Computed values

SSb<sub>2</sub>Sn<sub>2</sub>Te<sub>4</sub> [P-3m1, no. 164], Te-site Se (6-fold site), on 1 of 16 sublattice sites by MACE-MPA-0 (machine-learned potential) (remark: doubtful: it includes the strain energy of another functional's geometry) => ΔE<sub>sub</sub> -0.19 eV
CoHfRuSc [F-43m, no. 216], Co-site Rh, on 1 of 8 sublattice sites by r2SCAN+rVV10 (remark: doubtful: the cells may be in different spin or electronic states, so their differences needn't come from the stated change) => ΔE<sub>sub</sub> -2.33 eV
NbO<sub>5</sub>V [Pnma, no. 62], O-site H (site 3 of 4), on 1 of 20 sublattice sites by r2SCAN => ΔE<sub>sub</sub> 4.11 eV
AgCu<sub>7</sub> [P2/m, no. 10], Cu-site Cd (site 5 of 5), on 1 of 28 sublattice sites by PBEsol => ΔE<sub>sub</sub> 0.22 eV
Sr4PbS5 [I4/mmm], Sb substituting for S (next to 6 Sr), 1 in 25 by r2SCAN => ΔE<sub>sub</sub> 4.39 eV
GaPtSc [P31m, no. 157], Ga-site Cd, on 1 of 9 sublattice sites by SevenNet-0 (machine-learned potential) => ΔE<sub>sub</sub> 0.84 eV
TiSnPt2Se8 [P-1], Cl substituting for Se (site 4 of 4), 1 in 16 by PET-OMAD-S (machine-learned potential) (remark: doubtful: it includes the strain energy of another functional's geometry) => ΔE<sub>sub</sub> -0.86 eV
La3Te4 [I-43d], Br substituting for Te, 1 in 16 by HSE06 => ΔE<sub>sub</sub> 0.15 eV
AuIn<sub>4</sub>PdSr<sub>2</sub> [Amm2, no. 38], Pd-site Pt, on 1 of 4 sublattice sites by PBEsol => ΔE<sub>sub</sub> -0.24 eV
AlNiZr [P-62m, no. 189], Zr-site Hf, on 1 of 9 sublattice sites by PET-OMAD-S (machine-learned potential) => ΔE<sub>sub</sub> 0.03 eV
MnO<sub>8</sub>Sc<sub>2</sub>Te [Cmmm, no. 65], Te-site Se, on 1 of 4 sublattice sites by PBEsol => ΔE<sub>sub</sub> 2.30 eV
GeS<sub>2</sub> [Fdd2, no. 43], Ge-site Mn (site 1 of 2), on 1 of 12 sublattice sites by PBEsol => ΔE<sub>sub</sub> 0.68 eV
SbSi<sub>2</sub>Te<sub>3</sub>Y<sub>6</sub> [P-1, no. 2], Si-site In, on 1 of 6 sublattice sites by OFR2 (remark: doubtful: it includes the strain energy of another functional's geometry) => ΔE<sub>sub</sub> 1.33 eV
As<sub>3</sub>Ca<sub>5</sub> [P6<sub>3</sub>/mcm, no. 193], Ca-site Ta (14-fold site), on 1 of 20 sublattice sites by PBEsol => ΔE<sub>sub</sub> 3.66 eV
rhombohedral double perovskite Ba<sub>2</sub>BiO<sub>6</sub>Ta, Bi-site Pb, on 1 of 4 sublattice sites by HSE06 (remark: doubtful: it includes the strain energy of another functional's geometry) => ΔE<sub>sub</sub> 1.16 eV
Hf6InSb [Pm-3], Bi substituting for Sb, 1 in 4 by vdW-DF2 => ΔE<sub>sub</sub> 0.74 eV
Al<sub>2</sub>Ga<sub>6</sub>N<sub>5</sub>P<sub>3</sub> [Cm, no. 8], P-site Si (site 3 of 3), on 1 of 6 sublattice sites by HSE06 (remark: doubtful) => ΔE<sub>sub</sub> 2.25 eV
ordered PbS<sub>0.25</sub>Se<sub>0.5</sub>Te<sub>0.25</sub> [Cmmm, no. 65], Se-site P, on 1 of 8 sublattice sites by r2SCAN => ΔE<sub>sub</sub> 2.07 eV
AgCl<sub>6</sub>Na<sub>2</sub>Pb [R3, no. 146], Na-site Ca (site 1 of 2), on 1 of 8 sublattice sites by r2SCAN => ΔE<sub>sub</sub> -3.73 eV
Ga<sub>3</sub>ZnZr<sub>2</sub> [R-3m, no. 166], Zr-site Y, on 1 of 8 sublattice sites by r2SCAN => ΔE<sub>sub</sub> 0.16 eV
CdPbSe<sub>2</sub> [C2/m, no. 12], Pb-site Li (site 1 of 2), on 1 of 12 sublattice sites by rev-vdW-DF2 (remark: doubtful: it includes the strain energy of another functional's geometry) => ΔE<sub>sub</sub> -0.54 eV
La2Rh4NiAs3 [C222], Au substituting for Rh (site 2 of 3), 1 in 12 by PBEsol (remark: doubtful: it relaxed to a cell whose proportions differ from the given one's by over 8%) => ΔE<sub>sub</sub> 1.27 eV
Al<sub>4</sub>O<sub>7</sub>Sr [C2/c, no. 15], Al-site Ta (site 2 of 2), on 1 of 8 sublattice sites by LDA (remark: doubtful: it includes the strain energy of another functional's geometry) => ΔE<sub>sub</sub> 4.25 eV
Hg7ZnTe8 [Pm], As substituting for Te (site 4 of 8), 1 in 16 by r2SCAN => ΔE<sub>sub</sub> 0.94 eV
beta-NTa<sub>2</sub>, Ta-site Pb, on 1 of 18 sublattice sites by rev-vdW-DF2 (remark: doubtful: it includes the strain energy of another functional's geometry) => ΔE<sub>sub</sub> 5.32 eV
Y2PdGa [P21/m], Zn substituting for Pd, 1 in 8 by r2SCAN => ΔE<sub>sub</sub> 1.09 eV
orthorhombic AsCu<sub>3</sub>S<sub>4</sub>, As-site Bi, on 1 of 4 sublattice sites by SevenNet-l3i5+D3(BJ) (machine-learned potential) => ΔE<sub>sub</sub> 0.13 eV
Ge<sub>2</sub>SiSn<sub>3</sub> [Pmm2, no. 25], Si-site P (site 1 of 2), on 1 of 4 sublattice sites by PBEsol => ΔE<sub>sub</sub> 0.11 eV
B2 InPd, In-site W, on 1 of 16 sublattice sites by r2SCAN => ΔE<sub>sub</sub> 3.32 eV
Al<sub>4</sub>IrPd<sub>3</sub> [R3, no. 146], Al-site Si (next to 6 Al, 2 Ir and 5 Pd), on 1 of 16 sublattice sites by PBEsol => ΔE<sub>sub</sub> 0.22 eV
RbGeF2Cl [P21/m], O substituting for Cl, 1 in 6 by r2SCAN+D3(BJ)-ATM => ΔE<sub>sub</sub> 0.41 eV
AsHgPd<sub>5</sub> [P4/mmm, no. 123], Pd-site Ni (12-fold site), on 1 of 20 sublattice sites by r2SCAN => ΔE<sub>sub</sub> 1.01 eV